First-principles data

1. PdNi4Ag [No. 216]: EAM (force field) incompressibility 145 GPa
2. CdPbMg2O4 [Pmm2]: HSE06+BSE median optical transition energy E_med 5.286 eV